Computed values

B2 RuZr (Pm-3m), biaxially strained by -3% in the (001) plane; r²SCAN; resistivity times mean free path, ρλ (along c) 16.21 10⁻¹⁶ Ω m²; energy relative to the unstrained cell 38.24 meV/atom; mean in-plane stress, positive in tension -12.33 GPa
Ag2Sn (R-3m); r²SCAN; resistivity times mean free path, ρλ (along c) 13.25 10⁻¹⁶ Ω m²